First-principles data

Compound; Case; Theory; Remark; Result
amorphous-like RuO2 layer on Ru(0001) with 3.8 surface OH per nm² (modelling Ru's native oxide); "reaction O-H* + Ru(tmm)(CO)3 → O-Ru(CO)3(tmm·H)* (Ru(tmm)(CO)3 = tricarbonyl(trimethylenemethane)ruthenium) at a full inhibitor layer of acetylacetone (enol) (bound by Hacac + OH* → C5H7O2* + H2O; 2.5 per nm²), less one molecule per cell,, 1.57 nm² periodic slab, gas held at 10 Pa"; transition-state theory on rev-vdW-DF2//r2SCAN+rVV10; "not checked against measurements; from a constrained structure, not a true saddle; its electronic state is in doubt; one patch of a glass that a learned potential made; the true top may be higher; with estimated vibrations"; "log k (base 10, k in s⁻¹) for the surface reaction from the adsorbed state at 250 °C 1.0; log10 kr (reverse reaction, kr in s⁻¹) at 250 °C 5.0; lg(rf / s⁻¹) per site, reverse reaction excluded, T = 250 °C -5.9"
bare TiN(100); "reaction Mo(CO)6 → Mo(CO)5* + CO* at a full inhibitor layer of 2,2,6,6-tetramethyl-3,5-heptanedione (enol) (bound by Hthd → C11H19O2* + ½ H2; 1.7 per nm²), 1.78 nm² cell, gas at 10 Pa"; transition-state theory on optB88-vdW//r2SCAN+rVV10; "not checked against measurements; an unconfirmed saddle; with estimated vibrations"; log10 kr (reverse reaction, kr in s⁻¹) at 250 °C 10.3
bare amorphous HfO2; bis(cyclopentadienyl)ruthenium adsorbed, 1.19 nm² cell; transition-state theory on rev-vdW-DF2//r2SCAN+rVV10; "this method missed its lab check on desorption; one patch of a glass that a learned potential made"; "Arrhenius activation energy Ea,des for desorption of the intact molecule, T = 250 °C 0.85 eV; log10 of the first-order rate constant for molecular desorption in s⁻¹ at 150 °C 6.5; log10 of the first-order rate constant for molecular desorption in s⁻¹ at 250 °C 8.5; log10 of the first-order rate constant for molecular desorption in s⁻¹ at 350 °C 9.8; log10 of the first-order rate constant for molecular desorption in s⁻¹ at 450 °C 10.7"
amorphous MoO3, OH coverage 4.1 nm⁻² (native MoOx model); "tetrakis(dimethylamido)hafnium adsorbed on a full inhibitor layer of bis(dimethylamino)dimethylsilane (bound by SiMe2(NMe2)2 + H* → SiC4H12N* + C2H7N; 2.0 per nm²), 1.46 nm² periodic slab, gas held at 10 Pa"; transition-state theory on r2SCAN+rVV10; "not checked against measurements; one patch of a glass that a learned potential made; with estimated vibrations"; log10(equilibrium coverage) of the molecularly adsorbed species at 250 °C, as a fraction of sites and with reactions neglected -5.3
amorphous Al2O3 with 7.2×10¹⁴ OH/cm²; reaction O-H* + AsH3 → O-AsH2* + H2 (with that O pulled off the surface in the product's settled form, so that the unit has no bond to the surface), 1.11 nm² periodic slab, gas held at 10 Pa; transition-state theory on ωB97M-V//r2SCAN+rVV10; "r2SCAN+rVV10 missed its lab check on sticking probabilities; a lower path may exist; one patch of a glass that a learned potential made; the slab has a lower form"; "Arrhenius activation energy of the surface reaction starting from the adsorbed state at 250 °C 2.07 eV; log k (base 10, k in s⁻¹) for the surface reaction from the adsorbed state at 250 °C -8.8; log10 of the reaction probability at 250 °C -21.0"
W(110) (clean surface); "HfCl4 adsorbed on a full inhibitor layer of (dimethylamino)dimethyl(3,3,3-trifluoropropyl)silane (bound by SiMe2(C2H4CF3)(NMe2) → SiC6H13NF3* + CH3*; 1.3 per nm²), 1.48 nm² periodic slab, gas held at 10 Pa"; transition-state theory on rev-vdW-DF2//r2SCAN+rVV10; "not checked against measurements; the inhibitors move aside, over an unknown barrier; with estimated vibrations"; log10(equilibrium coverage) of the molecularly adsorbed species at 250 °C, as a fraction of sites and with reactions neglected -0.2
Cu(100) (clean surface); "reaction HfCp(NMe2)3 → C11H22HfN3* + H* (by C-H scission; HfCp(NMe2)3 = (cyclopentadienyl)tris(dimethylamido)hafnium), supercell area of 1.01 nm²"; r2SCAN+rVV10; not checked against measurements; E(adsorbed products) − E(separated reactants) -1.42 eV
SiO2(101) (α-cristobalite, OCH3 coverage 4.9 nm⁻²); MoOCl4 adsorbed, 1.63 nm² periodic slab, gas held at 10 Pa; transition-state theory on r2SCAN+rVV10; not checked against measurements; log10(equilibrium coverage) of the molecularly adsorbed species at 250 °C, as a fraction of sites and with reactions neglected -7.2
Ru(0001) (clean surface); "reaction [C6H6N]* + HfCp2Me2 → Me* + [C6H6N]Hf(C5H5)2Me* (HfCp2Me2 = bis(cyclopentadienyl)dimethylhafnium) at a full inhibitor layer of aniline (bound by aniline → C6H6N* + ½ H2; 1.9 per nm²), 1.57 nm² periodic slab, gas held at 10 Pa"; transition-state theory on optB88-vdW//r2SCAN+rVV10; "not checked against measurements; from a constrained structure, not a true saddle; the product can fall back, so it assumes a further step that takes 1 s; with estimated vibrations"; "lg(r_net / s⁻¹) per site, competing pathways excluded, T = 150 °C 3.4; lg(r_net / s⁻¹) per site, competing pathways excluded, T = 250 °C 0.0; lg(r_net / s⁻¹) per site, competing pathways excluded, T = 350 °C -2.3"
Mo(110) (clean surface); "reaction MoF6 → MoF5* + F* at a full inhibitor layer of butanal (bound by butanal → C4H7O* + ½ H2; 5.9 per nm²), less one molecule per cell,, 1.54 nm² periodic slab, gas held at 10 Pa"; transition-state theory on rev-vdW-DF2//r2SCAN+rVV10; "not checked against measurements; from a constrained structure, not a true saddle; other bonds change too; the adsorbed precursor is ionized, so this holds only at about one per cell; the inhibitors move aside, over an unknown barrier; the top may be a constrained point on the way into the layer; with estimated vibrations"; log k (base 10, k in s⁻¹) for the surface reaction from the adsorbed state at 400 °C 7.0
Si(100)(2×1) saturated with one OH/H pair per dimer (all OH on one side of the row); "reaction O-[C3H9Si]* + Hf(NMe2)4 → O-Hf(NMe2)3* + [C3H9Si]NMe2 (Hf(NMe2)4 = tetrakis(dimethylamido)hafnium) at a full inhibitor layer of (dimethylamino)trimethylsilane (bound by SiMe3(NMe2) + H* → SiC3H9* + C2H7N; 3.4 per nm²), supercell area of 1.18 nm²"; HSE06-D3(BJ)//r2SCAN+rVV10; "not checked against measurements; from a constrained structure, not a true saddle"; "apparent barrier (transition state vs. separated reactants) 3.83 eV; activation barrier from the adsorbed state 4.45 eV"
hydroxylated monoclinic ZrO2(-111) with 4.5 bridging OH nm⁻²; "reaction Si(nPr)(OMe)3 → Si(nPr)(OMe)2* + OMe* (with one of the surface's OH pulled off it and onto the Si; Si(nPr)(OMe)3 = trimethoxy(propyl)silane), 1.33 nm² periodic slab, gas held at 10 Pa"; transition-state theory on HSE06-D3(BJ)//r2SCAN+rVV10; "r2SCAN+rVV10 missed its lab check on sticking probabilities; a higher saddle may lie on the way; includes a rearrangement of the surface; the product can fall back, so it assumes a further step that takes 1 s; with estimated vibrations"; "lg(r_net / s⁻¹) per site, competing pathways excluded, T = 150 °C -4.3; lg(r_net / s⁻¹) per site, competing pathways excluded, T = 250 °C -3.5; lg(r_net / s⁻¹) per site, competing pathways excluded, T = 350 °C -3.3; lg(r_net / s⁻¹) per site, competing pathways excluded, T = 450 °C -5.3"
(0001) surface of wurtzite CoO bearing 5.7 bridging OH groups per square nanometre, representing cobalt native oxide; "reaction O-H* + Hf(NMe2)4 → O-Hf(NMe2)3* + HNMe2 (Hf(NMe2)4 = tetrakis(dimethylamido)hafnium) at a full inhibitor layer of (dimethylamino)trimethylsilane (bound by SiMe3(NMe2) + H* → SiC3H9* + C2H7N; 2.8 per nm²), less one molecule per cell,, 1.40 nm² periodic slab, gas held at 10 Pa"; transition-state theory on optB88-vdW//r2SCAN+rVV10; "not checked against measurements; this method nearly closes the oxide's gap; with estimated vibrations"; "Arrhenius activation energy of the surface reaction starting from the adsorbed state at 250 °C 0.05 eV; log k (base 10, k in s⁻¹) for the surface reaction from the adsorbed state at 250 °C 12.6; log10 kr (reverse reaction, kr in s⁻¹) at 250 °C 4.7; log10 of the reaction probability at 250 °C -5.6"
bare C54 TiSi2(001) surface; "reaction C4H7O* → C3H7* + CO* at a full inhibitor layer of butanal (bound by butanal → C4H7O* + H*; 3.8 per nm²), supercell area of 1.57 nm²"; transition-state theory on r2SCAN+rVV10; "this method missed its lab check on layers' densities and losses; the product can fall back, so it assumes a further step that takes 1 s; the products may lie far above their lowest places; the slab has a lower form; with estimated vibrations"; "lg(r_net / s⁻¹) per site, competing pathways excluded, T = 150 °C -14.4; lg(r_net / s⁻¹) per site, competing pathways excluded, T = 250 °C -11.6; lg(r_net / s⁻¹) per site, competing pathways excluded, T = 350 °C -9.7; lg(r_net / s⁻¹) per site, competing pathways excluded, T = 450 °C -8.4"
β-Si3N4(0001) with 6.0 OH and 6.0 NH per nm², carrying the product of O-H* + Mo(NtBu)2(NMe2)2 → O-Mo(NtBu)2(NMe2)* + HNMe2; reaction Mo(NtBu)2(NMe2)* + H2 → MoH(NtBu)2* + HNMe2, supercell area of 1.50 nm²; r2SCAN+rVV10; "the precursor's own reaction is doubtful; the reference surface relaxed to a lower form; the slab has a lower form"; final-state (FS) bond length of the new Mo–H bond 1.71 Å
Pt(111) (clean surface); "MoCl5 adsorbed on a full inhibitor layer of pyridine (bound by pyridine → C5H4N* + ½ H2; 4.2 per nm²), 1.67 nm² periodic slab, gas held at 10 Pa"; transition-state theory on rev-vdW-DF2//r2SCAN+rVV10; "not checked against measurements; each molecule is taken to wait as the bound ion; the adsorbed precursor is ionized, so this holds only at about one per cell; with estimated vibrations"; log10(equilibrium coverage) of the molecularly adsorbed species at 400 °C, as a fraction of sites and with reactions neglected -0.3